Simulation summary

## InGaZnO4 (amorphous, low density, 5.24 g/cm³), In atom (with a share of the trapped electrons; neighbours O at 2.09, 2.10, 2.30 and 2.31 Å; nearest metal In at 2.74 Å; 2.71 Å from the defect) at interstitial H (charge -1; as a hydroxyl; nearest metals Zn at 2.5 Å, In at 2.7 Å, In at 2.7 Å, Zn at 3.1 Å and In at 3.3 Å)
r2SCAN results
remark: a learned potential made the glass; it may ionize in a larger cell; metals trap two of the electrons, and in HSE06 such forms are almost never as stable as charge +1; includes a lasting rearrangement of the glass
gain of s electrons in the atom's sphere (relative to the same atom without the defect): 0.13